DFT results

r²SCAN predicts that Ru3CuNi2Pt2 [I4mm] has a formation energy of 0.1 eV/atom. r2SCAN+SOC gives Ti incorporated on the Hf sublattice (site 2 of 3) in TaHf3N4 [Pmm2] (site fraction 1/12) a substitution energy of 0.1 eV. SCAN+rVV10 gives Au2Ni2La3 [P-1] a density of states within about 0.4 eV of the Fermi level of 0.707 states/eV per atom. r2SCAN-L gives S incorporated on the Te sublattice in AlCuSeTe [Cc] (site fraction 1/10) a computed widest gap near the Fermi level of 1.315 eV and a computed gap between filled and empty levels of 1.315 eV. PET-MAD-S 1.6 (machine-learned potential) gives BiMg2N(11-20) [R-3m] (8.2 Å thick film) a surface energy of 1.1 J/m2. GAM predicts that TaSc6O12(11-20) [R-3] (9.2 Å thick film) has an electron affinity of 2.0 eV. PET-MAD-S 1.6 (machine-learned potential) predicts that Al2Ru3TaTi4(1 1 0) [P4mm] (4.3 Å thick film) has a surface energy of 2.0 J/m2. BLYP gives Ta4NiPt [I422] a computed band gap of 0.0 eV. TM gives In incorporated on the Pd sublattice in L12 Pd3Fe [Pm-3m] (site fraction 1/24) a density of states within about 0.4 eV of the Fermi level of 0.906 states/eV per atom, a spin polarisation near the Fermi level of -54.87 %, a net spin moment of the cell of 33.48 μB and a largest spin moment on one atom of 3.328 μB. rev-vdW-DF2 predicts that SrCu2Sn [P63/mmc] has an elastic constant C33 of 69.16 GPa, an elastic constant C44 of 16.43 GPa, a Poisson's ratio (Hill average) of 0.307, a longitudinal speed of sound in a polycrystal of 3.649 km/s, a transverse speed of sound in a polycrystal of 1.927 km/s and an elastic Debye temperature of 224.9 K. HISS predicts that Ga3ZnAg4Ca2 [C222] has a density of states within about 0.4 eV of the Fermi level of 0.373 states/eV per atom. SevenNet-0 (machine-learned potential) gives Zr2TaS6 [C2/m] (remark: doubtful: it includes the strain energy of another functional's geometry) a formation energy of -1.3 eV/atom. r2SCAN+D3(BJ)-ATM predicts that Ga4Ag2PdBa [R-3m] has a volume of 20 Å³/atom. PET-OMAD-S+D3(BJ) (machine-learned potential) predicts that InGaS2Se [Cmc21] (remark: without LO-TO splitting) has a highest zone-center phonon of 380 cm-1. vdW-DF-C09 gives Ta2Pt [I4/mmm] (remark: doubtful: it includes the strain energy of another functional's geometry) a formation energy of -0.4 eV/atom. r2SCAN+rVV10 predicts that CoPt3Se8 [R-3m] has a lattice constant a of 7.300 Å and a lattice constant c of 16.59 Å.